First-principles data

Task: estimate the r2SCAN on r2SCAN+rVV10 geometries result for a surface Zr atom (bonded to 6 O, and to O of the adsorbate; 1.7 Å below the adsorbate-free surface's top heavy atom) beside intact adsorbed acetone on hydroxylated monoclinic ZrO<sub>2</sub>(-111) surface (4.5 bridging OH/nm²) (adsorption density 0.75 nm⁻²) (remark: a bond of the surface opens).
Answer: atoms-in-molecules (AIM) charge on Zr in the ground state 2.65 e and final-state Bader charge of Zr, including the core-hole charge 2.69 e

Q: What does r²SCAN give for a sulfur dopant on an oxygen site adjacent to a zirconium dopant on a hafnium site (S<sub>O</sub>–Zr<sub>Hf</sub>) in baddeleyite-type hafnium dioxide (charge 0, on the O site with 3 Hf at 2.04 to 2.14 Å, atom: Zr with 6 O at 2.04 to 2.28 Å and 1 S at 2.55 Å, part of the defect)?
A: The QTAIM atomic charge of Zr in the ground state is 2.59 e.

Q: What does r²SCAN give for Ga on Al's site next to Zr on Al's site in wurtzite AlN [P63mc] (charge +1, atom: Zr with 5 N at 2.04 to 2.90 Å, part of the defect)?
A: The QTAIM atomic charge of Zr in the ground state is 2.28 e.